compound, symmetry, case, functional, remark, result
Al2AgAu2Sr, -, "(11-20)-oriented film, ca. 9 Å thick", GGA-PBEsol, -, DOS within ~0.2 eV of E_F 0.494 states/eV per atom
Pd7AlGe2, I4/mmm, "(100) surface, 6.0 Å film", HISS, -, DOS within ~0.2 eV of E_F 0.263 states/eV per atom
Zn4Rh2Mg3, "C2/m, #12", "(100) face, 16.6 Å thick layer", BLYP, -, DOS within ~0.2 eV of E_F 0.347 states/eV per atom
AlAg2Ti, -, "(110)-oriented film, ~8 Å thick, outermost Ti replaced by Nb", GGA-PBEsol, -, DOS within ~0.2 eV of E_F 0.821 states/eV per atom
Ta3NbV, C2/m, "(010) surface, 9.1 Å film", HSE, -, DOS within ~0.2 eV of E_F 1.016 states/eV per atom
Zn3AuMg4, "R-3m, #166", "(10-10) face, 4.0 Å thick layer", r²SCAN, doubtful, DOS within ~0.2 eV of E_F 0.375 states/eV per atom
Pd7Pt2, "P-62m, #189", "(10-10) face, 13.1 Å thick layer", HSE, -, DOS within ~0.2 eV of E_F 1.128 states/eV per atom
Au2AgIn2, Pmmn, -, OFR2, -, DOS within ~0.2 eV of E_F 0.328 states/eV per atom
AgMo3, "Cmmm, #65", "(010) face, 8.7 Å thick layer", r²SCAN+rVV10, -, DOS within ~0.2 eV of E_F 0.784 states/eV per atom
GaTi2Ge3, "Amm2, #38", -, r²SCAN+SOC, -, DOS within ~0.2 eV of E_F 0.309 states/eV per atom
AgScGe, "P-6m2, #187", "(11-20) face, 10.8 Å thick layer", r²SCAN+SOC, -, DOS within ~0.2 eV of E_F 0.457 states/eV per atom
TaHfSe, "P4/nmm, #129", "two-dimensional (2D) nanosheet, 1-layer-thick film", r²SCAN+rVV10, doubtful, DOS within ~0.2 eV of E_F 0.610 states/eV per atom
Co3RuNb2, "P63/mmc, #194", "(10-10) face, 8.2 Å thick layer", GGA-PBEsol, -, DOS within ~0.2 eV of E_F 1.328 states/eV per atom; largest single-site spin moment (m_max) 0.316 Bohr magnetons
ScY2Mg, "P4mm, #99", "(110) face, 14.9 Å thick layer", SCAN+rVV10, -, DOS within ~0.2 eV of E_F 1.562 states/eV per atom
B2 RuV, "Pm-3m, #221", -, SOGGA, -, DOS within ~0.2 eV of E_F 1.641 states/eV per atom; ⟨v_F⟩ 3.001 10⁵ m/s
inverse Heusler AlCoFe2, -, "(110) face, 8.0 Å thick layer", HSE, -, DOS within ~0.2 eV of E_F 0.227 states/eV per atom; spin polarization around the Fermi energy 22.08 %; largest single-site spin moment (m_max) 3.125 Bohr magnetons